Simulation summary

## amorphous Ga-Zn oxide (Ga:Zn = 1:1), O atom (neighbours Ga at 1.86 Å (which has 4 O), Ga at 1.89 Å (4 O), Zn at 1.97 Å (4 O)), defect-free, quenched sample 8, 1 eV broadening, energy scale calibrated to ZnO's measured peak
r2SCAN with a full core hole results
remark: such values missed their lab check; a learned potential made the glass
O K-edge XANES onset energy at σ = 0.25 Mb: 532.65 eV
E_centroid (O K-edge XAS, 528–548 eV): 538.44 eV
position of the 1st of 4 absorption peaks at the O K edge: 534.1 eV
hν at the 2nd of 4 O K-edge absorption maxima: 536.7 eV
O K-edge photoabsorption peak location (no. 3 of 4): 542.9 eV
position of the 4th of 4 absorption peaks at the O K edge: 545.9 eV

## MoC (molybdenum monocarbide) [P-6m2], Pd interstitial defect
PBEsol on r2SCAN geometries results
remark: not checked against measurements; it pushes an atom of C off its site
heat of solution of Pd from bulk palladium: 9.31 eV

## CH3CH(CH3)OH* → CH3CH(CH3)O* + H* on Ru(0001) at an hfac precoverage of 1.3 nm⁻², 1.59 nm² cell, hfac: hexafluoroacetylacetonate
harmonic transition-state theory on optB88-vdW//rev-vdW-DF2 results
remark: the same calculation in rev-vdW-DF2 missed its lab check on clean surfaces' barriers; the barrier may be too high, as the path starts above the reactants' lowest state; any barrier to entering the layer is left out; may be too fast, as any rise to the separated fragments isn't counted
decadic logarithm of the reactive sticking coefficient at 300 °C in the absence of blocking by the layer: 0.0

## a-HfO2/a-In3GaZn2O8 stack, O atom (bonded to 1 Zn at 1.95 Å and 2 Hf at 2.09 to 2.16 Å; 3.1 Å from the defect's centre; 0.2 Å into the amorphous HfO2 from the interface) at interstitial O (charge -2; 0.8 Å into the amorphous In3GaZn2O8 from the interface) in a stack
PBEsol ΔSCF on HSE06 geometries results
remark: atoms' shifts narrowly missed their lab check; one small model of the interface; includes a wider rearrangement of the stack
O 1s binding energy shift with respect to the same atom without the defect: -0.20 eV
initial-state part of the defect-induced O 1s BE shift (same atom, with vs. without the defect): -0.17 eV
ΔEB^final(O 1s), screening term only, vs. the same atom without the defect: -0.03 eV

## 4H-silicon carbide, complex formed by a B-for-Si substitution and a F-for-C substitution, 4H polytype, charge +1, spin 1/2, on the hexagonal site of Si and the quasi-cubic site of C, about C1 symmetry, nucleus: Si with 4 C at 1.88 to 1.89 Å, 2.89 Å from the atom with the most spin
DD-PBE0 on HSE06 geometries results
remark: this charge is never the stable one; the isotropic part lacks core polarization
isotropic hyperfine constant a(²⁹Si): -30.2 MHz
axial component b of the ²⁹Si hyperfine tensor (A∥ = a + 2b): -1.59 MHz

## reaction Pt(MeCp)(CH3)3(g) + 9 NH3(g) → Pt(s) + 9 HCN(g) + 17 H2(g)
ωB97M-V with measured sublimation enthalpies results
remark: this method missed its lab check
ΔrH(298 K): 15.55 eV

## iPrOH adsorbed on bare wurtzite ZnO(10-10), coverage 0.75 per nm², intact
rev-vdW-DF2//r2SCAN+rVV10 results
energy of adsorption, negative when adsorption is favorable: -1.44 eV

## aqueous Zr–N bond cleavage by H2O in Zr(OH)3-NHZr(OH)3 (oxidized Zr nitride surface cluster), extra explicit H2O: 3, medium: pure water, reaction: hydrolysis
r2SCAN-D4/SMD//B3LYP-D4 results
remark: this method missed its lab check; the change with temperature is unreliable; rough, as its top isn't a saddle; the metal has fewer neighbors than in many solids, so may react far more easily than its film; the metal may hold too few waters; ωB97M-V's barriers on metals are below measured ones; forms with a further bridge, which can be much lower, were left out
decadic logarithm of the Eyring–Polanyi rate per bond in s⁻¹ at 80 °C in neat water: 5.9
decadic logarithm of the Eyring–Polanyi rate per bond in s⁻¹ at 160 °C in neat water: 7.0

## (001) face of silicon (2×1 structure, rest of the surface covered with H), band of the umbrella of GeH3 bonded to Ge (one mode per cell) at the reacting site after the step Ge2H6(g) → Ge2H5* + H* (at the two atoms of one dimer (bare Si and bare Ge)), slab model with a cell area of 2.4 nm²
DFT (PBEsol) results
remark: not checked against measurements; the product may have lower forms; rough, from few k-points
infrared intensity per cell, sum of the two in-plane polarizations: 280 km/mol

## CH3 on NiSi2(111) with Si termination and an Cl precoverage of 9.5 per nm², periodic surface cell of 1.15 square nanometres
rev-vdW-DF2 results
remark: the surface itself rearranges; the layer rearranges into a higher form than its reference, and a lower one may exist
shortest C–Si bond length between adsorbate and surface: 1.89 Å
d(C–H) in the adsorbate: 1.10 Å

## amorphous oxide of In and Ga in the atomic ratio 1:2, O atom (bonded to 3 In and 1 Ga; to 2 In and 1 Ga without the defect; 3.14 Å from the defect) at interstitial H (charge -1; as a hydroxyl; nearest metals Ga at 2.5 Å, Ga at 2.5 Å, Ga at 2.5 Å, Ga at 2.6 Å and In at 2.8 Å)
HSE06 on r2SCAN geometries results
remark: such values missed their lab check; a learned potential made the glass; metals trap two of the electrons, and in HSE06 such forms are almost never as stable as charge +1; includes a lasting rearrangement of the glass
¹⁷O quadrupolar coupling constant C_Q: -1.22 MHz

## the gas-phase dissociation Sc(iPr)Cl2⁺ (rearranged) → Sc(iPr)Cl + Cl⁺
ωB97M-V//ωB97X-D3(BJ) results
remark: not checked against measurements
dissociation energy at 0 K: 10.33 eV